Simulation summary

Within r²SCAN, Cu2In3La3Rh [P-62m] is found to have an optical absorption per unit volume of a small spherical particle in water between 400 and 700 nm of 17 μm²/μm³ and an optical absorption per unit volume of a small spherical particle in water between 700 and 1350 nm of 6.3 μm²/μm³.
Within r2SCAN+rVV10, Br6Cs2LiSc [R-3m] is found to have a nearest-neighbour Sc–Br distance of 2.63 Å, a nearest-neighbour Li–Br distance of 2.69 Å and a nearest-neighbour Cs–Br distance of 3.79 Å.
Within r2SCAN+rVV10, C13H14ClN3O2 [P2_1] is found to have a formation energy of -0.11 eV atom⁻¹.
Cu2O7Sr4 [P2_1/c] was studied in r²SCAN, where its elastic stiffness constant C11 equals 219 GPa, its elastic stiffness constant C12 equals 67.6 GPa, its elastic stiffness constant C13 equals 73.1 GPa, its elastic stiffness constant C22 equals 155 GPa, its elastic stiffness constant C23 equals 69.0 GPa and its elastic stiffness constant C33 equals 173 GPa.
Within r2SCAN+rVV10, C9H6S2 [P-1] is found to have an effective mass of holes at an angle of 16° to [01−1] of 1.7 m_0, an effective mass of holes at an angle of 16° to [110] of 5.0 m_0 and an effective hole mass along a direction tilted 21° from the normal to the b–c plane of 10 m_0.
Within r²SCAN, CuSiY [P-6m2] is found to have a colour parameter L* of 77, a redness (a*) of 3, a CIELAB b* of 38 and a CIE 1976 a,b chroma of 38.
Within r²SCAN, Al6CoGe2 [P-62m] is found to have a Ge NQCC (absolute value) of 16.0 MHz and a highest pure quadrupole resonance frequency of germanium of 2.67 MHz.
BaBeNpS4 [P2_1/m] was studied in r²SCAN, where its net spin moment equals 0.43 Bohr magnetons per atom.